*Mo(HCl)(NH2) → *Mo(NH2) + *HCl on β-Mo2N(001) (Mo/N-terminated) by rev-vdW-DF2 (remark: this method puts whole depositions too far uphill) => ΔE_rxn (species adsorbed separately) 0.06 eV